Crystal; System; Theory; Remark; Base-10 logarithm of the uptake rate on W(110) relative to Si3N4 at 150 °C; Base-10 logarithm of the uptake rate on W(110) relative to Si3N4 at 250 °C; Base-10 logarithm of the uptake rate on W(110) relative to Si3N4 at 350 °C
pristine W(110) compared with an amorphous Si3N4 surface carrying 4.3 NH2 and 4.3 NH groups per nm²; "initial uptake of (diisopropylamino)silane after the inhibitor (dimethylamino)trimethylsilane (100 Pa; a full layer wherever it stays), partial pressure of the precursor: 10 Pa"; transition-state theory on optB88-vdW//r²SCAN+rVV10 (no better than guessing on published processes); "r2SCAN+rVV10 missed its lab check on sticking probabilities; first steps on ideal surfaces, not a film's selectivity; one patch of a glass that a learned potential made; the slab has a lower form; this approach missed its lab check on selectivity; uptake on Si3N4 may be too low; uptake on W(110) may be too high"; 11.4; 10.4; 9.8